DFT results

| compound | symmetry | system | functional | remark | result |
|---|---|---|---|---|---|
| Sc5Rh2In4 | Pbam, No. 55 | (100) facet, outermost layer Sc, subsurface In | r2SCAN | - | surface formation energy 1.32 J/m2 |
| Ba2PtZn3 | Fmmm, No. 69 | (001) facet, outermost layer a half-occupied layer of Ba, subsurface 2 Zn | r2SCAN | - | electron work function 2.00 eV |
| Gd4MgRh | F-43m, No. 216 | (100) facet, outermost layer 2 Mg, subsurface Gd and 4 Gd and, on the other side, outermost layer 2 Rh, subsurface 2 Gd | r2SCAN | - | mean surface energy γ 1.06 J/m2; mean tensile surface stress τ (in-plane average) 0.5 N/m |
| Mn3O(PO4)3 | P21/m, No. 11 | (100) facet, outermost layer O, subsurface MnO2 | r2SCAN | - | change in distance of the outermost O atoms from the slab midplane on relaxation -0.02 Å |
| BaNi(SO4)2 | C2/m, No. 12 | (100) facet, outermost layer O, subsurface O | r2SCAN+U | - | surface formation energy 0.45 J/m2 |
| BeSiAsP | I212121, No. 24 | carbon replacing arsenic | DD-RSH-CAM | - | acceptor ionization energy (0/-) 0.07 eV; E_CBM - E(0/-) 1.53 eV |
| NaCaSiO3(OH) | P21, No. 4 | calcium vacancy, at the chemical potential limit most favorable to the defect | r2SCAN with HSE06 band edges | - | ΔHf (EF = E_VBM + Eg/2) 1.62 eV |
| CoPSe | Pbca, No. 61 | cobalt vacancy | r2SCAN with HSE06 band edges | further charges may be stable | number of unpaired electrons per defect of charge +1 0.00; number of unpaired electrons per defect of charge 0 1; number of unpaired electrons per defect of charge -2 1 |
| CuAlS1.5Se0.5 | I-42d | random alloy | r2SCAN | - | mixing energy 6.3 meV/atom; regular-solution coefficient of the mixing energy 0.067 eV per shared site; D_calc 3.87 g/cm³; volume in excess of the Vegard's law prediction -0.1 % |
| BiSb3Se6 | P21/m | Sn on Bi's site | HSE06 | - | acceptor ionization energy (0/-) 0.00 eV; E_CBM - E(0/-) 0.83 eV |
| ordered Mg0.25Cd0.75Se | P-43m, No. 215 | lithium replacing magnesium | r2SCAN+rVV10 with HSE06 band edges | further charges may be stable | number of unpaired electrons per defect of charge 0 1; number of unpaired electrons per defect of charge -1 0.00 |
| K2AgSbS4 | Pnn2, No. 34 | silicon replacing antimony | r2SCAN+rVV10 with HSE06 band edges | further charges may be stable | zero-phonon line energy E_ZPL for capture of an electron by the defect with charge 0 1.44 eV; dFC (electron capture, initial charge state 0) 0.49 eV; mean phonon energy ħω for electron capture at q = 0 37 meV; lower-bound estimate of the Huang–Rhys parameter S for electron trapping in charge state 0 13.2; classical barrier for nonradiative electron capture in the 0 charge state 0.47 eV; peak emission energy Eem for electron capture at charge 0 (if radiative) 0.95 eV |